InGaS3 (space group R3c, #161), ε_biax = +3% in the (0001) plane | DFT (PBEsol) (remark: without LO-TO splitting) | highest Γ-point phonon frequency 327 cm⁻¹